OH-terminated amorphous HfO2 (6.7 OH nm⁻²), reaction O-H* + Ge2H6 → O-GeH3* + GeH4, supercell area 1.19 nm², p_gas = 10 Pa
functional: transition-state theory on optB88-vdW//r2SCAN+rVV10
remark: r2SCAN+rVV10 missed its lab check on sticking probabilities; a higher saddle may lie on the way; an approximate top, which may be no true saddle; one patch of a glass that a learned potential made
Arrhenius activation energy of the reaction from the adsorbed state (250 °C): 0.97 eV
log10 of the rate constant of the reaction from the adsorbed state in s⁻¹ (250 °C): 1.5
log10 of the reverse rate constant in s⁻¹ (250 °C): 2.8
log10 of the reaction probability per collision (250 °C): -8.3

bare TiN(100), reaction Co(CO)3(NO) → O* + C3CoNO3*, 1.16 nm² cell
functional: r2SCAN+rVV10
remark: this method missed its lab check on barriers; its electronic state is in doubt; other bonds change too; the adsorbed molecule has a nearly broken bond
activation barrier (from the adsorbed state): 0.71 eV